DFT results

crystal & case & functional & remark & energy with respect to surface-adsorbed H [eV] \\
\hline
subsurface H_i below the stepped Ru(10-15) surface & weakest-bound H at 9.9 atoms/nm² (10/cell), most stable subsurface site at depth ≤ 2.15 Å, others still adsorbed & r²SCAN+rVV10 on rescaled rev-vdW-DF2 geometries & the same calculation in rev-vdW-DF2 missed its lab check on pure metals & 0.82 \\